First-principles data

crystal, symmetry, theory, result
Hf2CrPt9, P4/mmm, r²SCAN, Cr-projected spin moment magnitude from a calculation with spin-orbit coupling 3.34 Bohr magnetons; net μ_spin (SOC) 3.28 μB per formula unit
YbMnRhGe2, I-4m2, r²SCAN, Yb-projected spin moment magnitude from a calculation with spin-orbit coupling 0.09 Bohr magnetons; Mn-projected spin moment magnitude from a calculation with spin-orbit coupling 3.49 Bohr magnetons
orthorhombic Hf₂Co₇, "Fmmm, no. 69", r²SCAN, Hf-projected spin moment magnitude from a calculation with spin-orbit coupling 0.27 Bohr magnetons; net μ_spin (SOC) 9.87 μB per formula unit
PbInPuCl6, P-31c, r2SCAN+U, Pu-projected spin moment magnitude from a calculation with spin-orbit coupling 4.56 Bohr magnetons; net μ_spin (SOC) 4.86 μB per formula unit